Computed values

Calculations on an oxygen vacancy close to the interface between SiO2 and the polar faces of 4H-SiC (model 3) (0.6 Å into the amorphous SiO2 from interface 2, the C face, (000-1), of 4H-SiC against SiO2, total charge 0, reaction: Si-C + H2 → Si-H + H-C) with HSE06 + transition-state theory with a kT/h prefactor (remark: one path at one site in one model; may include a change elsewhere in the stack; not checked against measurements) yield a log10 of the zero-point-corrected forward rate per second (at 125 °C) of -23.1, a log10 of the zero-point-corrected forward rate per second (at 400 °C) of -8.2, a log10 of the zero-point-corrected reverse rate per second (at 125 °C) of -15.3 and a log10 of the zero-point-corrected reverse rate per second (at 400 °C) of -3.6. Calculations on an O atom (bonded to 1 In, 1 Ga and 1 Zn; 2.68 Å from the defect) at interstitial H (charge +1; as a hydroxyl; nearest metals Zn at 2.3 Å, Ga at 2.5 Å, Ga at 2.6 Å, In at 2.6 Å and In at 2.9 Å) in In-Ga-Zn oxide (amorphous, 2:1:3 metal atomic ratio) with r2SCAN meta-GGA (remark: such values missed their lab check; a learned potential made the glass) yield a quadrupole coupling C_Q of ¹⁷O of 4.06 MHz and a field-gradient asymmetry η of 0.21. With optB88-vdW//rev-vdW-DF2, we obtain for the reaction Si2H6* → 2 SiH3* on Si-terminated tetragonal WSi2(112) precovered with 4.8 CH3 per nm² (periodic surface cell of 1.24 square nanometres) (remark: not checked against measurements) a reaction energy (each species adsorbed separately) of 0.11 eV. Calculations on the As_In defect in ZB indium(III) phosphide (spin state with total moment 1 μB for defect charge +1 and 0 μB for defect charge 0) with HSE06 hybrid DFT (remark: such values missed their lab check) yield an emission width at 0 K (electron capture at charge +1) of 0.16 eV and an emission width at 0 K (hole capture at charge 0) of 0.16 eV. Calculations on an ordered monolayer of the sulfonic acid C6H6O3S (R-SO3H → RSO3* + ½ H2, R = phenyl) on clean Rh(111) (3.22 molecules per square nanometre, with 1 in the computational cell) with BEEF-vdW on rev-vdW-DF2 geometries (remark: this kind of calculation missed its lab check; such changes were mostly too negative) yield a change in work function on coating of -2.28 eV. Calculations on CH3OH* dissociation into CH3* and OH* on Ir(111) with 3.9 preadsorbed CO per nm² (periodic surface cell of 1.03 square nanometres) with optB88-vdW//rev-vdW-DF2 (remark: not checked against measurements) yield a reaction energy (each species adsorbed separately) of 0.13 eV. With r2SCAN on r2SCAN+rVV10 geometries, we obtain for an F atom (bonded to C, and to Ti of the surface) of intact adsorbed CHF3 on clean anatase-TiO2(101) slab (surface coverage 0.86 nm⁻²) a Bader charge of F (ground state) of -0.68 e, a Bader charge of F (with the core hole, counting its charge) of 0.04 e and an adsorbate's gain of Bader electrons with the core hole (which overstates the charge transfer) of 0.07. Calculations on B on Si's site near the interface of pseudomorphic Si0.75Ge0.25 on Si(001) (0.7 Å into the Si from interface 1) with r2SCAN meta-GGA (remark: one site in one model; shallow levels aren't counted) yield a stable charge across the gap of Si0.75Ge0.25 of -1 e. Calculations on a Zn atom (bonded to 3 O at 1.88 to 1.93 Å) in In-Ga-Zn oxide (amorphous, 3:1:1 metal atomic ratio) (no defects, quench #6) with HSE06 on r2SCAN geometries (remark: such values missed their lab check; a learned potential made the glass) yield a quadrupole coupling C_Q of ⁶⁷Zn of 51.5 MHz. Calculations on Sr on Hf's site next to Ta on Hf's site in HfO2 (Pca21) (charge 0, spin 1/2, about C1 symmetry, nucleus: Hf with 7 O at 2.02 to 2.25 Å, 2.08 Å from the atom with the most spin) with PBEsol on HSE06 geometries (remark: this charge is never the stable one; the electron may be partly the host's own; the isotropic part lacks core polarization) yield an isotropic ¹⁷⁷Hf hyperfine coupling a of -18.2 MHz and an axial ¹⁷⁷Hf hyperfine coupling b (A∥ = a + 2b) of -0.73 MHz. Calculations on the reaction Ge-O-H* + AlMe3 → Ge-O-AlMe2* + CH4 (next cycle's ligand exchange; following O-H* + GeCl4 → O-GeCl3* + HCl and then O-GeCl3* + H2O → O-GeCl2(OH)* + HCl and then O-GeCl2(OH)* + H2O → O-GeCl(OH)2* + HCl and then O-GeCl(OH)2* + H2O → O-Ge(OH)3* + HCl; the grafted Ge is bonded to one O of the surface) on α-cristobalite SiO2(101) with 4.9 single silanols per nm² (1.63 nm² cell) with HSE06-D3(BJ)//r2SCAN+rVV10 with a ωB97M-V cluster correction (remark: r2SCAN+rVV10 missed its lab check on barriers) yield an activation barrier (from the adsorbed state) of 0.64 eV, a transition-state energy (relative to the separated reactants) of -0.56 eV and a reverse barrier (from the adsorbed products) of 1.74 eV. With r2SCAN+rVV10, we obtain for a shorted capacitor of polar (Pca21) ZrO2 (001) between Ti-ended TiN(111) electrodes (8 cation planes thick, rock-salt TiN strained to fit the film, abrupt single-domain model, polarization counted from cubic fluorite, with 1/2 H added for each outermost cation at its top interface, polarized away from the top interface) (remark: the same calculation in HSE06 missed its lab check; a band edge is near the Fermi level in r2SCAN+rVV10, so carriers may spill into the film; electrons in the film probably pin an interface's barrier) an electron barrier (interface that the polarization points away from) of 0.72 eV, an electron barrier (interface that the polarization points toward) of 0.26 eV, a hole barrier (interface that the polarization points away from) of 3.72 eV and a hole barrier (interface that the polarization points toward) of 4.17 eV.